Relaxed structures from a DFT study of Ta on Si's site at the Frank partial of vacancy type in Si (Fd-3m)

They can include metastable forms and reference structures, such as a clean host or a free molecule. Learned potentials proposed many of the starting structures, and made any amorphous part.

The defect in the dipole's cell (Si615Ta, net moment 1 μB), relaxed in r2SCAN:
616
Lattice="21.269 -20.057 -2.2998 19.0102 20.057 1.6686 0 0 15.3992" pbc="T T T"
Si 34.032 -6.037 -0.57
Si 34.032 -3.641 -0.579
Si 29.586 -3.117 -0.584
Si 36.271 -2.787 -0.599
Si 31.849 -7.026 -0.526
Si 23 -13.377 -0.357
Si 23.031 -11.023 -0.363
Si 29.715 -10.585 -0.44
Si 25.258 -10.146 -0.391
Si 25.289 -7.784 -0.392
Si 20.735 -7.294 -0.359
Si 27.482 -6.784 -0.432
Si 20.728 -4.988 -0.357
Si 27.519 -4.406 -0.434
Si 22.924 -4.202 -0.37
Si 18.607 -1.133 -0.369
Si 18.44 -17.276 -0.325
Si 20.715 -16.521 -0.338
Si 20.745 -14.17 -0.336
Si 16.184 -13.324 -0.296
Si 16.2 -10.962 -0.292
Si 18.481 -10.341 -0.327
Si 18.497 -8.022 -0.337
Si 14.021 -6.884 -0.294
Si 14.039 -4.549 -0.331
Si 16.345 -4.168 -0.346
Si 22.701 -1.927 -0.323
Si 11.76 -9.723 -0.195
Si 11.731 -7.333 -0.165
Si 24.799 -1.106 -0.248
Si 26.987 1.514 -0.184
Si 7.362 -6.06 -0.087
Si 7.395 -3.64 -0.043
Si 9.663 -2.888 -0.048
Si 2.823 -0.382 0.049
Si 0.576 0.393 0.033
Si 7.316 0.441 0.132
Si 9.55 -0.347 0.24
Si 30.56 0.4 1.193
Si 32.883 -2.856 1.348
Si 13.175 -1.369 1.27
Si 32.84 -0.419 1.279
Si 39.702 -0.38 1.315
Si 37.453 0.395 1.301
Si 30.702 -6.278 1.404
Si 30.688 -3.829 1.387
Si 15.452 -1.14 1.425
Si 30.602 2.906 1.367
Si 32.878 3.655 1.378
Si 32.918 6.071 1.413
Si 26.372 -13.247 1.539
Si 26.399 -10.869 1.527
Si 28.577 -9.865 1.49
Si 28.609 -7.472 1.489
Si 24.121 -7.118 1.54
Si 24.128 -4.787 1.547
Si 26.323 -3.869 1.509
Si 15.435 1.126 1.522
Si 28.554 7.337 1.486
Si 28.523 9.728 1.515
Si 21.866 -17.285 1.583
Si 24.123 -16.485 1.573
Si 17.323 -14.122 1.62
Si 24.145 -14.121 1.564
Si 19.6 -13.418 1.594
Si 19.629 -11.078 1.592
Si 21.88 -10.305 1.567
Si 15.108 -10.101 1.64
Si 21.901 -7.97 1.562
Si 15.109 -7.755 1.626
Si 17.4 -7.24 1.592
Si 17.425 -4.942 1.58
Si 19.645 -4.219 1.574
Si 12.966 -3.658 1.591
Si 19.623 -1.916 1.57
Si 21.768 -1.14 1.637
Si 17.546 1.945 1.593
Si 23.939 4.107 1.619
Si 26.239 4.598 1.611
Si 26.256 6.925 1.581
Si 21.794 8.019 1.637
Si 21.807 10.341 1.64
Si 24.085 10.972 1.605
Si 24.098 13.335 1.621
Si 12.833 -10.661 1.712
Si 25.931 -1.616 1.719
Si 21.709 1.153 1.654
Si 23.891 1.812 1.662
Si 17.363 4.223 1.666
Si 12.776 4.423 1.734
Si 19.565 4.998 1.651
Si 19.552 7.304 1.663
Si 14.995 7.807 1.709
Si 15.027 10.167 1.717
Si 17.255 11.04 1.683
Si 17.285 13.393 1.688
Si 19.541 14.182 1.663
Si 19.569 16.533 1.676
Si 21.841 17.29 1.663
Si 8.416 -7.008 1.821
Si 10.659 -6.377 1.785
Si 10.662 -3.956 1.834
Si 12.804 6.801 1.754
Si 10.561 10.619 1.782
Si 3.981 -3.555 1.911
Si 6.251 -2.804 1.899
Si 26.792 0.512 1.893
Si 3.999 2.803 1.948
Si 10.694 3.149 1.931
Si 6.233 3.666 1.937
Si 6.243 6.062 1.912
Si 8.42 7.065 1.88
Si 6.198 -0.389 2.03
Si 3.962 0.409 1.984
Si 10.566 0.682 2.221
Si 12.606 -0.119 3.137
Si 36.282 -2.787 3.241
Si 29.583 -0.462 3.2
Si 36.307 -0.393 3.208
Si 34.065 0.405 3.179
Si 31.859 -7.04 3.306
Si 34.038 -6.043 3.272
Si 34.048 -3.649 3.256
Si 29.516 -3.047 3.311
Si 34.027 2.821 3.29
Si 36.3 3.569 3.273
Si 29.715 -10.586 3.406
Si 27.472 -6.776 3.423
Si 27.492 -4.395 3.441
Si 16.445 -1.904 3.37
Si 14.225 1.583 3.44
Si 29.658 3.909 3.36
Si 29.617 6.355 3.386
Si 31.861 7.004 3.354
Si 18.443 -17.276 3.522
Si 20.716 -16.521 3.51
Si 20.746 -14.17 3.513
Si 23.001 -13.378 3.491
Si 23.031 -11.025 3.486
Si 18.5 -10.314 3.521
Si 25.258 -10.148 3.457
Si 18.527 -7.988 3.512
Si 25.286 -7.788 3.456
Si 20.772 -7.236 3.491
Si 20.796 -4.91 3.49
Si 14.033 -4.555 3.517
Si 16.339 -4.174 3.501
Si 23.008 -4.067 3.484
Si 18.587 -1.141 3.472
Si 18.563 1.158 3.517
Si 27.36 3.647 3.499
Si 22.887 4.911 3.549
Si 25.176 7.761 3.521
Si 25.175 10.107 3.523
Si 27.448 10.657 3.457
Si 16.199 -13.311 3.553
Si 16.215 -10.945 3.557
Si 14.015 -6.89 3.555
Si 22.924 -1.745 3.562
Si 20.713 1.923 3.579
Ta 25.512 1.875 3.588
Si 13.976 3.868 3.633
Si 20.659 4.228 3.57
Si 16.166 4.818 3.602
Si 16.162 7.145 3.624
Si 22.898 7.218 3.552
Si 18.389 7.991 3.593
Si 18.407 10.323 3.601
Si 13.883 10.89 3.647
Si 20.663 11.088 3.57
Si 13.909 13.267 3.644
Si 20.688 13.429 3.58
Si 16.138 14.137 3.616
Si 22.963 14.137 3.554
Si 16.158 16.501 3.616
Si 18.416 17.299 3.602
Si 11.755 -9.733 3.654
Si 11.726 -7.341 3.684
Si 24.996 -0.673 3.658
Si 11.667 7.5 3.69
Si 11.703 9.89 3.691
Si 7.361 -6.061 3.762
Si 7.394 -3.64 3.806
Si 9.663 -2.89 3.801
Si 9.548 3.898 3.85
Si 9.561 6.33 3.802
Si 2.822 -0.381 3.896
Si 0.574 0.394 3.877
Si 7.367 2.878 3.864
Si 7.313 0.441 3.98
Si 27.918 1.062 3.99
Si 9.547 -0.349 4.088
Si 13.175 -1.371 5.119
Si 33.059 -0.442 5.129
Si 30.862 0.346 5.084
Si 37.455 0.395 5.147
Si 30.721 -6.303 5.229
Si 30.73 -3.869 5.184
Si 32.927 -2.873 5.187
Si 39.703 -0.379 5.162
Si 32.91 3.661 5.241
Si 28.579 -9.866 5.336
Si 28.615 -7.474 5.332
Si 15.452 -1.141 5.275
Si 30.657 2.869 5.269
Si 32.935 6.079 5.264
Si 28.552 7.317 5.329
Si 21.866 -17.285 5.433
Si 24.123 -16.485 5.423
Si 24.145 -14.121 5.413
Si 19.603 -13.417 5.443
Si 26.372 -13.247 5.388
Si 19.629 -11.077 5.441
Si 26.4 -10.869 5.376
Si 21.88 -10.306 5.413
Si 21.9 -7.972 5.411
Si 17.399 -7.243 5.438
Si 24.12 -7.125 5.386
Si 17.422 -4.948 5.423
Si 24.117 -4.798 5.402
Si 19.641 -4.232 5.415
Si 26.286 -3.845 5.38
Si 12.965 -3.659 5.439
Si 19.598 -1.935 5.399
Si 15.434 1.124 5.367
Si 17.545 1.945 5.431
Si 23.963 4.016 5.431
Si 26.266 4.49 5.449
Si 26.264 6.848 5.421
Si 28.517 9.713 5.363
Si 17.328 -14.121 5.471
Si 15.113 -10.097 5.489
Si 15.109 -7.754 5.473
Si 26.037 -1.56 5.547
Si 21.739 -1.173 5.452
Si 21.733 1.114 5.5
Si 23.943 1.682 5.546
Si 17.362 4.223 5.514
Si 19.563 4.998 5.495
Si 19.552 7.304 5.509
Si 21.796 8.017 5.475
Si 21.807 10.34 5.485
Si 17.253 11.042 5.53
Si 24.085 10.971 5.453
Si 24.098 13.334 5.469
Si 17.283 13.394 5.535
Si 19.539 14.183 5.509
Si 19.567 16.535 5.522
Si 21.84 17.292 5.511
Si 12.84 -10.653 5.561
Si 10.658 -6.378 5.633
Si 12.774 4.425 5.581
Si 12.802 6.803 5.6
Si 14.992 7.809 5.555
Si 15.025 10.169 5.564
Si 10.565 10.609 5.622
Si 8.414 -7.01 5.669
Si 10.661 -3.957 5.683
Si 6.25 -2.804 5.748
Si 8.42 7.064 5.728
Si 3.979 -3.553 5.759
Si 3.961 0.409 5.833
Si 3.998 2.803 5.797
Si 10.692 3.149 5.78
Si 6.232 3.665 5.786
Si 6.243 6.062 5.761
Si 6.197 -0.389 5.88
Si 27.785 -0.067 6.047
Si 10.561 0.682 6.069
Si 29.833 -0.744 6.934
Si 12.6 -0.119 6.983
Si 34.044 -6.05 7.126
Si 34.059 -3.658 7.112
Si 29.643 -3.181 7.147
Si 36.293 -2.79 7.096
Si 36.359 -0.396 7.085
Si 34.139 0.403 7.067
Si 34.053 2.819 7.148
Si 36.316 3.572 7.128
Si 31.862 -7.043 7.154
Si 16.453 -1.901 7.218
Si 29.645 3.962 7.199
Si 29.632 6.38 7.236
Si 31.874 7.016 7.202
Si 23.003 -13.375 7.341
Si 23.033 -11.021 7.334
Si 29.716 -10.587 7.255
Si 25.26 -10.145 7.305
Si 25.293 -7.783 7.303
Si 20.738 -7.294 7.342
Si 27.482 -6.772 7.267
Si 20.729 -4.988 7.344
Si 27.517 -4.389 7.276
Si 16.345 -4.171 7.348
Si 22.928 -4.208 7.338
Si 18.597 -1.139 7.315
Si 18.564 1.16 7.35
Si 14.216 1.584 7.281
Si 27.448 10.656 7.303
Si 18.452 -17.275 7.379
Si 20.722 -16.519 7.364
Si 20.748 -14.168 7.364
Si 16.191 -13.322 7.403
Si 16.203 -10.96 7.407
Si 18.485 -10.339 7.372
Si 18.499 -8.021 7.362
Si 14.021 -6.883 7.404
Si 14.038 -4.549 7.365
Si 22.746 -1.93 7.393
Si 20.713 1.93 7.405
Si 27.344 3.641 7.393
Si 20.663 4.231 7.409
Si 16.163 4.821 7.447
Si 22.898 4.894 7.361
Si 22.905 7.205 7.376
Si 25.186 7.739 7.355
Si 18.387 7.994 7.437
Si 25.178 10.092 7.361
Si 18.405 10.326 7.447
Si 20.661 11.091 7.412
Si 20.686 13.431 7.426
Si 22.962 14.14 7.4
Si 11.763 -9.721 7.503
Si 11.731 -7.332 7.533
Si 24.862 -1.124 7.487
Si 13.973 3.87 7.479
Si 16.16 7.148 7.47
Si 11.667 7.499 7.539
Si 11.703 9.89 7.539
Si 13.884 10.889 7.496
Si 13.911 13.266 7.492
Si 16.138 14.137 7.464
Si 16.16 16.501 7.464
Si 18.418 17.299 7.451
Si 7.361 -6.059 7.61
Si 9.662 -2.889 7.65
Si 24.873 1.144 7.578
Si 7.393 -3.639 7.655
Si 2.82 -0.381 7.746
Si 0.573 0.393 7.729
Si 7.367 2.878 7.714
Si 9.549 3.897 7.7
Si 9.561 6.33 7.651
Si 7.312 0.441 7.832
Si 27.152 1.356 7.753
Si 9.548 -0.347 7.94
Si 30.784 0.35 8.869
Si 32.933 -2.872 9.039
Si 13.172 -1.367 8.966
Si 33.008 -0.433 8.956
Si 39.72 -0.382 9.025
Si 37.481 0.396 9.018
Si 30.733 -6.334 9.097
Si 30.763 -3.916 9.071
Si 15.449 -1.138 9.118
Si 30.636 2.896 9.09
Si 32.901 3.653 9.083
Si 32.928 6.072 9.113
Si 26.372 -13.248 9.238
Si 26.399 -10.87 9.225
Si 28.578 -9.87 9.186
Si 28.615 -7.48 9.181
Si 24.125 -7.133 9.237
Si 26.316 -3.863 9.226
Si 15.426 1.128 9.205
Si 28.56 7.344 9.179
Si 28.526 9.732 9.212
Si 21.867 -17.286 9.287
Si 24.124 -16.485 9.274
Si 17.324 -14.124 9.321
Si 24.145 -14.121 9.264
Si 19.6 -13.421 9.294
Si 19.626 -11.082 9.292
Si 21.88 -10.312 9.265
Si 15.111 -10.098 9.339
Si 21.898 -7.98 9.262
Si 15.107 -7.753 9.324
Si 17.396 -7.244 9.289
Si 17.414 -4.946 9.277
Si 24.123 -4.807 9.25
Si 19.631 -4.228 9.27
Si 12.966 -3.656 9.288
Si 19.597 -1.923 9.254
Si 21.738 -1.152 9.311
Si 17.534 1.949 9.261
Si 23.951 4.182 9.321
Si 26.258 4.551 9.305
Si 19.562 5.005 9.336
Si 26.272 6.888 9.283
Si 21.794 8.015 9.307
Si 21.807 10.339 9.322
Si 24.084 10.973 9.289
Si 24.096 13.336 9.312
Si 12.838 -10.65 9.411
Si 26.073 -1.58 9.417
Si 21.693 1.147 9.351
Si 23.834 1.916 9.436
Si 17.361 4.227 9.356
Si 12.776 4.424 9.432
Si 19.549 7.31 9.352
Si 14.994 7.808 9.406
Si 15.026 10.168 9.414
Si 17.255 11.041 9.379
Si 17.284 13.394 9.384
Si 19.54 14.182 9.359
Si 19.568 16.534 9.372
Si 21.84 17.291 9.361
Si 8.416 -7.001 9.519
Si 10.66 -6.372 9.483
Si 10.663 -3.953 9.532
Si 12.803 6.803 9.45
Si 10.567 10.608 9.471
Si 3.979 -3.555 9.609
Si 6.249 -2.804 9.598
Si 3.997 2.803 9.648
Si 10.694 3.149 9.63
Si 6.232 3.665 9.636
Si 6.242 6.061 9.611
Si 8.42 7.064 9.577
Si 6.194 -0.389 9.731
Si 27.7 0.115 9.728
Si 3.955 0.408 9.686
Si 10.569 0.682 9.921
Si 29.722 -0.677 10.705
Si 12.611 -0.118 10.838
Si 36.292 -2.79 10.947
Si 36.331 -0.395 10.929
Si 34.099 0.403 10.902
Si 31.87 -7.057 11.019
Si 34.045 -6.048 10.978
Si 34.06 -3.653 10.966
Si 29.599 -3.144 10.967
Si 34.038 2.819 10.995
Si 36.307 3.569 10.977
Si 29.627 3.969 11.041
Si 29.716 -10.588 11.105
Si 27.482 -6.79 11.12
Si 27.514 -4.414 11.13
Si 16.437 -1.903 11.066
Si 14.23 1.585 11.136
Si 29.628 6.389 11.084
Si 31.871 7.018 11.052
Si 18.44 -17.278 11.228
Si 20.715 -16.523 11.213
Si 20.744 -14.172 11.215
Si 23 -13.38 11.192
Si 23.03 -11.028 11.186
Si 18.482 -10.342 11.222
Si 25.258 -10.153 11.157
Si 18.496 -8.023 11.212
Si 25.29 -7.793 11.156
Si 20.735 -7.298 11.191
Si 20.725 -4.992 11.192
Si 14.033 -4.55 11.216
Si 16.337 -4.172 11.2
Si 22.925 -4.215 11.182
Si 22.738 -1.937 11.239
Si 18.574 -1.136 11.162
Si 18.51 1.164 11.197
Si 20.642 1.942 11.242
Si 27.32 3.672 11.243
Si 22.858 4.975 11.234
Si 22.884 7.268 11.241
Si 25.172 7.785 11.198
Si 25.173 10.124 11.207
Si 27.449 10.668 11.152
Si 22.962 14.137 11.249
Si 16.187 -13.324 11.253
Si 16.2 -10.962 11.257
Si 14.018 -6.884 11.254
Si 24.847 -1.124 11.32
Si 24.837 1.14 11.347
Si 13.977 3.87 11.331
Si 20.644 4.246 11.259
Si 16.168 4.819 11.298
Si 16.162 7.147 11.321
Si 18.389 7.993 11.288
Si 18.406 10.325 11.298
Si 13.886 10.886 11.349
Si 20.664 11.084 11.261
Si 13.914 13.261 11.347
Si 20.687 13.427 11.275
Si 16.142 14.134 11.317
Si 16.165 16.497 11.319
Si 18.422 17.297 11.304
Si 11.762 -9.717 11.353
Si 11.73 -7.33 11.384
Si 11.668 7.498 11.389
Si 11.704 9.889 11.391
Si 7.362 -6.057 11.461
Si 7.395 -3.638 11.505
Si 9.665 -2.887 11.5
Si 9.549 3.897 11.549
Si 9.561 6.33 11.501
Si 2.821 -0.383 11.605
Si 0.574 0.392 11.593
Si 27.107 1.383 11.562
Si 7.368 2.879 11.564
Si 7.314 0.44 11.68
Si 9.55 -0.347 11.788
Si 30.714 0.363 12.697
Si 13.182 -1.367 12.823
Si 32.952 -0.424 12.791
Si 30.722 -6.311 12.938
Si 30.736 -3.879 12.903
Si 32.914 -2.862 12.882
Si 39.693 -0.381 12.879
Si 37.439 0.393 12.875
Si 30.614 2.907 12.935
Si 32.886 3.653 12.931
Si 28.58 -9.872 13.037
Si 28.617 -7.483 13.033
Si 15.461 -1.137 12.98
Si 32.922 6.072 12.963
Si 28.553 7.354 13.026
Si 21.866 -17.286 13.134
Si 24.123 -16.485 13.123
Si 24.145 -14.121 13.114
Si 19.596 -13.423 13.144
Si 26.372 -13.248 13.089
Si 19.624 -11.084 13.142
Si 26.399 -10.87 13.078
Si 21.878 -10.313 13.115
Si 21.896 -7.98 13.112
Si 17.395 -7.244 13.14
Si 24.121 -7.132 13.087
Si 17.414 -4.947 13.127
Si 24.118 -4.805 13.098
Si 19.631 -4.228 13.119
Si 26.308 -3.859 13.07
Si 12.968 -3.655 13.141
Si 19.579 -1.923 13.096
Si 21.713 -1.147 13.144
Si 15.431 1.128 13.071
Si 17.539 1.95 13.138
Si 26.229 4.617 13.128
Si 26.255 6.937 13.117
Si 28.525 9.74 13.061
Si 24.084 10.981 13.146
Si 17.318 -14.127 13.171
Si 15.11 -10.098 13.189
Si 15.106 -7.754 13.174
Si 21.629 1.151 13.17
Si 23.75 1.934 13.159
Si 17.361 4.228 13.214
Si 23.933 4.199 13.152
Si 19.56 5.007 13.196
Si 19.549 7.313 13.208
Si 21.788 8.034 13.181
Si 21.804 10.353 13.186
Si 17.256 11.039 13.233
Si 24.097 13.341 13.165
Si 17.284 13.392 13.239
Si 19.541 14.178 13.211
Si 19.568 16.531 13.226
Si 21.84 17.289 13.214
Si 12.837 -10.649 13.261
Si 10.661 -6.372 13.335
Si 26.04 -1.579 13.258
Si 12.777 4.425 13.283
Si 12.803 6.805 13.303
Si 14.995 7.807 13.258
Si 15.026 10.167 13.268
Si 10.571 10.599 13.329
Si 8.417 -7.002 13.37
Si 10.664 -3.952 13.384
Si 6.251 -2.804 13.449
Si 8.421 7.063 13.428
Si 3.981 -3.556 13.461
Si 27.661 0.119 13.522
Si 3.964 0.408 13.536
Si 3.999 2.803 13.498
Si 10.694 3.151 13.48
Si 6.233 3.666 13.487
Si 6.243 6.062 13.461
Si 6.2 -0.389 13.581
Si 10.566 0.683 13.77
Si 29.652 -0.647 14.561
Si 12.605 -0.117 14.688
Si 36.273 -0.392 14.79
Si 34.012 0.399 14.772
Si 34.021 2.817 14.844
Si 36.296 3.565 14.826
Si 16.462 -1.899 14.927
Si 29.606 3.983 14.885
Si 29.622 6.397 14.93
Si 31.867 7.02 14.901
Si 14.224 1.584 14.993
Si 27.45 10.666 15.006
Si 18.549 1.166 15.067
Si 24.725 1.172 15.058
Si 20.691 1.943 15.122
Si 27.285 3.77 15.051
Si 20.658 4.245 15.115
Si 22.88 4.949 15.099
Si 22.891 7.248 15.101
Si 25.173 7.785 15.058
Si 18.389 7.991 15.144
Si 25.174 10.125 15.063
Si 20.663 11.089 15.122
Si 20.688 13.43 15.131
Si 22.964 14.136 15.103
Si 13.976 3.87 15.183
Si 16.167 4.818 15.153
Si 16.162 7.145 15.174
Si 11.668 7.5 15.245
Si 18.407 10.323 15.152
Si 13.884 10.889 15.201
Si 13.909 13.267 15.202
Si 16.138 14.136 15.17
Si 16.156 16.501 15.174
Si 18.416 17.297 15.157
Si 11.703 9.891 15.25
Si 7.369 2.879 15.414
Si 9.55 3.898 15.4
Si 9.561 6.331 15.352
